DFT results

crystal & system & functional & remark & result \\
\hline
CH$_3$C(O)CCCH$_2$ adsorbed on Ru/Si-terminated CsCl-type RuSi(110) & - & optB88-vdW//rev-vdW-DF2 & the same calculation in rev-vdW-DF2 missed its lab check & formation energy (against CH4(g), H2O(g) and H2(g)) 5.45 eV \\
cyclo[CH$_2$CH$_2$CH$_2$CH$_2$CH] adsorbate on the Si-terminated PtSi(011) facet (axes b < a < c) & - & optB88-vdW//rev-vdW-DF2 & the same calculation in rev-vdW-DF2 missed its lab check & formation energy (against CH4(g) and H2(g)) 2.54 eV \\
CH2CC adsorbed on Ru(0001) & - & r2SCAN+rVV10//rev-vdW-DF2 & the same calculation in rev-vdW-DF2 missed its lab check & formation energy (against CH4(g) and H2(g)) 3.26 eV \\
N on O's site in amorphous In-Ga-Zn oxide (In:Ga:Zn = 3:1:1) & at an O site originally bonded to In at 2.12 Å, In at 2.24 Å, In at 2.34 Å, In at 2.37 Å, Fermi level at the conduction band minimum, against ½N2 and ½O2 & HSE & a learned potential made the glass; not checked against measurements, and a related check on crystals missed; a single hole may be bound too weakly; one site in one model & formation energy (charge 0) 4.84 eV \\
SiClCH3 on the Si-terminated (110) surface of Mo3Si & - & rev-vdW-DF2 & this method missed its lab check & formation energy (against CH4(g), SiH4(g), HCl(g) and H2(g)) -1.60 eV \\
CH$_2$C(O)O* on Rh(111) & - & rev-vdW-DF2 & this method missed its lab check & formation energy (against CH4(g), H2O(g) and H2(g)) 2.31 eV \\
interstitial hydrogen near the Si$_4$O$_5$N$_2$/Si(001) heterointerface & 2.5 Å into the Si from interface 2, bonded to 2 Si at charge +1, bonded to 1 Si at charge -1, Fermi level at the VBM of Si, against H2 molecules & HISS & one site in one model; not checked against measurements & formation energy (charge 0) 1.34 eV \\
AlH2(N(CH3)3) adsorbed on W(110) & - & r2SCAN+rVV10//rev-vdW-DF2 & the same calculation in rev-vdW-DF2 missed its lab check; some starts fell apart, so it may be short-lived & formation energy (against Al(s), CH4(g), NH3(g) and H2(g)) -0.77 eV \\
Ru(acac)2 adsorbed on Al-terminated RuAl(100) & acac: acetylacetonate & rev-vdW-DF2 & this method missed its lab check & formation energy (against Ru(s), CH4(g), H2O(g) and H2(g)) 6.42 eV \\
MoF adsorbed on C-precovered Mo(110) with 8.9 C atoms per nm² & 1.12 nm² cell & rev-vdW-DF2 & this method missed its lab check on clean surfaces; the surface itself rearranges; the layer rearranges into a higher form than its reference, and a lower one may exist; the layer has a lower arrangement that the search missed; may include a further rebuilding of the surface & formation energy (against Mo(s), HF(g) and H2(g)) -1.75 eV; change in adsorption energy from the clean surface (positive if weaker) -1.41 eV \\
CH2CHCH adsorbed on Si-terminated CoSi2(111) & - & r2SCAN+rVV10//rev-vdW-DF2 & the same calculation in rev-vdW-DF2 missed its lab check & formation energy (against CH4(g) and H2(g)) 2.87 eV \\
O interstitial in amorphous InGaZnO$_4$ (cooling rate 270 K/ps) & at a site where it rests at charge 0 as a peroxide ion, with O bonded to Zn at 1.91 Å, Ga at 2.05 Å, and O bonded to Ga at 1.98 Å, Zn at 1.99 Å, Fermi level at the conduction band minimum, against ½O2 & HSE & a learned potential made the glass; not checked against measurements, and a related check on crystals missed; one site in one model & formation energy (charge 0) 0.91 eV; formation energy (charge -2) -1.28 eV \\